At the r2SCAN meta-GGA level, a monoclinic SnLi2S3(001) slab [C2/c] (terminated by a half layer of Li over 3 S) shows a mean tensile surface stress (τ11 + τ22)/2 of -0.6 N/m.

At the r²SCAN+rVV10 with HSE06 band edges level, a fluorine atom occupying a selenium lattice site in rhombohedral InScSe2 [R3m] (lattice site 3a (0 0 0.4), growth environment most favourable for its incorporation) (remark: further charges may be stable) shows a ΔHf (EF = E_VBM + Eg/2) of 0.99 eV.

At the r2SCAN meta-GGA level, the (100) surface of NbRh [P4/mmm] (ending in half a plane of Rh over Nb) shows a workfunction of 4.1 eV.

At the PBE0 level, In on Hf's site next to Mg on Hf's site in monoclinic HfO2 [P21/c] (remark: the host may rearrange around In_Hf–Mg_Hf(+1); the host may rearrange around Mg_Hf(+1)) shows a binding energy of the complex (positive if bound) for (In_Hf–Mg_Hf)⁺ formed from In_Hf⁰ + Mg_Hf⁺ of 0.78 eV.

At the r²SCAN with HSE06 band edges level, a lanthanum atom occupying a calcium lattice site in orthorhombic InCa3P3 [Pnma] (4c site (0.07, 0.25, 0.1)) shows a (0/+) thermodynamic transition level above the valence band edge of 1.66 eV and a (0/+) thermodynamic transition level below the conduction band edge of 0.02 eV.

According to r2SCAN meta-GGA, a rhombohedral Zn17La2(01-12) slab [R-3m] (terminated by 3 Zn over 2 Zn) has a workfunction of 4.0 eV.

At the r²SCAN with HSE06 band edges level, a cadmium vacancy defect in orthorhombic GaCd2AgS4 [Pmn21] (growth conditions giving the lowest defect formation energy) (remark: further charges may be stable) shows a ΔHf (EF = E_VBM + Eg/2) of 1.62 eV.

According to r2SCAN meta-GGA, a statistically disordered mixed crystal of Hf0.233Ti0.767N [Fm-3m] has a heat of mixing of 17.7 meV atom⁻¹, a regular-solution interaction parameter of 0.198 eV per shared site, a density ρ of 7.63 g/cm^3 and a relative excess volume V^E/V_Vegard of 1.1 %.

According to HSE06 hybrid DFT, a Co2Si-type Sr2Ge(100) slab (terminated by Sr over Sr and 2 Ge, from the bulk band edges) has an E_vac − E_CBM of 1.5 eV.

According to RPA+ on r²SCAN's orbitals, a neutral O vacancy (on the site with bonds of Zr 2.13, Hf 2.13, Hf 2.25, Zr 2.26 Å) in HfZrO4 (ordered ferroelectric, charge 0) (remark: this method missed its lab check) has a formation energy with the chemical potential set to half the energy of a free O2 molecule of 6.50 eV.

According to r2SCAN meta-GGA, an orthorhombic Zn5NbTi6(010) slab [Cmmm] (terminated by Ti2Zn2 over Ti2NbZn) has a mean tensile surface stress (τ11 + τ22)/2 of 0.8 N/m.

According to HSE06 hybrid DFT, a statistically disordered mixed crystal of In1.75Ga5.25Te10 [R32] has a separation between the VBM and the conduction-band edge close to wave vector (0, 0.6, 0.48) of 1.69 eV and an Ec(Γ) − E_VBM of 1.91 eV.